KFeSe₂ (C2/c), Mn(Fe) center, 1 out of 8 by DFT (PBEsol) (remark: doubtful: the moment doesn't fit the electron count, so bands are partly filled on this k-mesh) => net spin moment of the cell 0.820 μB, largest spin moment on one atom 2.750 μB
MgZn₇O₈ (Cm), V(Zn)× center (site 6 of 7), periodic cell with 32 atoms by PBEsol+D3 => net spin moment of the cell 1.925 μB, largest spin moment on one atom 0.393 μB
RbFeO₆I (P312), Oᵢ× center, periodic cell with 27 atoms by r2SCAN meta-GGA => net spin moment of the cell 8 μB, largest spin moment on one atom 1.804 μB
α-Cu3V2O8 (P-1), Ru substituting for V, 1 in 4 by r2SCAN+rVV10 => net spin moment of the cell 5 μB, largest spin moment on one atom 0.654 μB
Ag6SiSO8 (I41/amd), Nb substituting for Ag (5-fold site), 1 in 12 by DFT (PBEsol) (remark: doubtful) => net spin moment of the cell 0.327 μB, largest spin moment on one atom 0.177 μB
K₂AsHF₆ (P1), V(F)× center (site 4 of 6), periodic cell with 30 atoms by DFT (PBEsol) => net spin moment of the cell 1 μB, largest spin moment on one atom 0.158 μB
LiLa₂FeO₆ (R3̄), Br(Li) center, 1 out of 4 by r2SCAN meta-GGA (remark: not the ground state) => net spin moment of the cell 14 μB, largest spin moment on one atom 3.149 μB
BaCuP₂O₇ (P1̄), V(O)× center (site 4 of 7), periodic cell with 44 atoms by DFT (PBEsol) => net spin moment of the cell 4 μB, largest spin moment on one atom 0.663 μB
rock-salt calcia, K(Ca) center, 1 out of 16 by r2SCAN meta-GGA => net spin moment of the cell 0.998 μB, largest spin moment on one atom 0.128 μB
W₃MoS₆Se₂ (P6̄m2), V(W)× center (next to 3 S and 3 Se), periodic cell with 36 atoms by r2SCAN+rVV10 (remark: doubtful) => net spin moment of the cell 0.201 μB, largest spin moment on one atom 0.052 μB
Rb₂Ba₃Cu₂Sb₂S₁₀ (C2/m), Sb(S)× center (next to 1 Cu and 1 S), periodic cell with 38 atoms by HLE16 => net spin moment of the cell 0.997 μB, largest spin moment on one atom 0.337 μB
Ba₄As₂ClI (P2/m), V(Cl)× center, periodic cell with 32 atoms by r2SCAN meta-GGA => net spin moment of the cell 1 μB, largest spin moment on one atom 0.019 μB
wurtzite-derived beryllium silicon nitride, Cu(Si) center, 1 out of 8 by r2SCAN+rVV10 => net spin moment of the cell 3 μB, largest spin moment on one atom 0.854 μB
Sr₃CaIrO₆ (R3̄c), S(O) center, 1 out of 24 by DFT (PBEsol) => net spin moment of the cell 3.946 μB, largest spin moment on one atom 0.517 μB
Cd₃Ga₂GeO₈ (Cm), V(Cd)× center (site 2 of 3), periodic cell with 28 atoms by DFT (PBEsol) => net spin moment of the cell 2 μB, largest spin moment on one atom 0.569 μB
aluminum orthovanadate (AlVO₄) (P2/c), Ge(Al) center, 1 out of 4 by r2SCAN+D3(BJ)-ATM => net spin moment of the cell 1 μB, largest spin moment on one atom 0.697 μB
TiO2-II (Pbcn), K substituting for Ti, 1 in 8 by DFT (PBEsol) => net spin moment of the cell 1 μB, largest spin moment on one atom 0.626 μB
V₂WMoTe₈ (P3m1), Ta(Mo) center, 1 out of 4 by r2SCAN+rVV10 (remark: doubtful: the moment doesn't fit the electron count, so bands are partly filled on this k-mesh) => net spin moment of the cell 8.119 μB, largest spin moment on one atom 1.254 μB
Ba₃MgFe₂O₉ (P3̄m1), V(O)× center (next to 2 Fe), periodic cell with 30 atoms by DFT (PBEsol) => net spin moment of the cell 0.001 μB, largest spin moment on one atom 2.660 μB
KNaPdS₂ (Cmc2₁), V(Na)× center, periodic cell with 50 atoms by DFT (PBEsol) (remark: doubtful) => net spin moment of the cell 0.195 μB, largest spin moment on one atom 0.019 μB
NaBrF2 (P63/mmc), Te substituting for Br, 1 in 8 by DFT (PBEsol) (remark: doubtful: the moment doesn't fit the electron count, so bands are partly filled on this k-mesh) => net spin moment of the cell 0.779 μB, largest spin moment on one atom 0.344 μB
CaFe₂Ni₃ (P6/mmm), Hf(Ca) center, 1 out of 6 by r2SCAN meta-GGA (remark: doubtful) => net spin moment of the cell 44.13 μB
Sc₂MnS₄ (Fd3̄m), V(Sc)× center, periodic cell with 28 atoms by r2SCAN meta-GGA (remark: not the ground state) => net spin moment of the cell 17 μB, largest spin moment on one atom 4.236 μB
LiThNSe (R-3m), Pb substituting for Li, 1 in 8 by DFT (PBEsol) (remark: doubtful: the moment doesn't fit the electron count, so bands are partly filled on this k-mesh) => net spin moment of the cell 0.552 μB, largest spin moment on one atom 0.063 μB
β-sulfuric anhydride, Pt(S) center, x_Pt = 12.5% by DFT (PBEsol) => net spin moment of the cell 2 μB, largest spin moment on one atom 0.615 μB
NaLa₂FeO₆ (R3̄), Zr(La) center, 1 out of 6 by r2SCAN meta-GGA => net spin moment of the cell 8 μB
CrNi7 (P-6m2), Ag substituting for Ni (site 1 of 3), 1 in 21 by HSE06 hybrid DFT (remark: doubtful) => net spin moment of the cell 24.91 μB
zinc-blende SiGe, Na(Si) center, 1 out of 27 by DFT (PBEsol) (remark: doubtful) => net spin moment of the cell 0.245 μB, largest spin moment on one atom 0.034 μB
strontium dialuminate (SrAl₄O₇) (C2/c), Mo(Sr) center, 1 out of 4 by vdW-DF-cx => net spin moment of the cell 4 μB, largest spin moment on one atom 3.441 μB
ordered inverse spinel dimagnesium titanate, vanadium atom occupying a Mg lattice site (6-fold site), 1 out of 8 by PBEsol+U => net spin moment of the cell 3 μB, largest spin moment on one atom 2.469 μB
2H-ScCuO₂, W(Sc) center, x_W = 12.5% by LDA+U => net spin moment of the cell 3 μB, largest spin moment on one atom 1.792 μB
MgCd2SeTe2 (P3m1), neutral H interstitial, 36-atom cell by HSE06 hybrid DFT (remark: doubtful) => net spin moment of the cell 0.500 μB, largest spin moment on one atom 0.118 μB